Computed values

Zr2SrAs3 (#164)
functional: DFT-r2SCAN
volume: 23.2 Å^3/atom

MgLaSi2 (#164)
functional: DFT-r2SCAN
volume: 23.6 Å^3/atom

Ni2Cu3Li3O8 (#166)
functional: r2SCAN+U
volume: 8.8 Å^3/atom

SnAg2SrO4 (#7)
functional: DFT-r2SCAN
volume: 15.0 Å^3/atom

ZnAl2B2ON4 (P21)
functional: DFT-r2SCAN
volume: 9.7 Å^3/atom

ZnCo (#51)
functional: DFT-r2SCAN
volume: 12.0 Å^3/atom

Y3S5 (#3)
functional: r2SCAN+rVV10
volume: 21.5 Å^3/atom

BaSrCa2Si2 (Pmn21)
functional: DFT-r2SCAN
volume: 31.7 Å^3/atom

RuFeY2C2 (#47)
functional: DFT-r2SCAN
volume: 16.2 Å^3/atom

In2Ge2Te5 (P1)
functional: r2SCAN+rVV10
volume: 32.1 Å^3/atom

BiSbCl8 (#3)
functional: rev-vdW-DF2
volume: 29.7 Å^3/atom

FeCrO3 (C2/m)
functional: r2SCAN+U
volume: 10.8 Å^3/atom

AuZn2SbO6 (#14)
functional: r2SCAN+rVV10
volume: 13.2 Å^3/atom

Mn7Ca6NaTe14 (#147)
functional: DFT-r2SCAN
volume: 28.4 Å^3/atom

IrFeO3 (#194)
functional: DFT-r2SCAN
volume: 10.9 Å^3/atom

ZrPdO3 (#2)
functional: DFT-r2SCAN
volume: 13.6 Å^3/atom

Y2Si (I4/mcm)
functional: DFT-r2SCAN
volume: 25.5 Å^3/atom

Rh3Zr2Si4 (#64)
functional: DFT-r2SCAN
volume: 15.0 Å^3/atom

Hf3ScN5 (#11)
functional: DFT-r2SCAN
volume: 11.7 Å^3/atom

Cu5Si2S (#139)
functional: DFT-r2SCAN
volume: 13.7 Å^3/atom

KV3Te3 (P-1)
functional: r2SCAN+rVV10
volume: 25.9 Å^3/atom

SrMg5Ge3 (Cmcm)
functional: DFT-r2SCAN
volume: 23.0 Å^3/atom

Zn3O2S (#143)
functional: r2SCAN+rVV10
volume: 14.0 Å^3/atom

MnFe2B2 (Cmmm)
functional: DFT-r2SCAN
volume: 9.2 Å^3/atom